| Formula | Case | Theory | Length of the new C-Y bond in the product [Å] |
|---|---|---|---|
| YF₃(010) | ligand transfer F* + AlCl(CH3)2 → CH3* + AlFCl(CH3), which hands CH3 to a top Y atom (originally bonded to 8 F), periodic surface cell, 1.66 nm² in area | r²SCAN+rVV10 | 2.56 |